Calculated properties

Within hybrid DFT (HSE06), the (010) surface plane of LaPdAuSn2 in P21/m (9.2-Å-thick slab) (remark: doubtful: it includes the strain energy of another functional's geometry) is found to have a surface energy of 0.98 J/m2.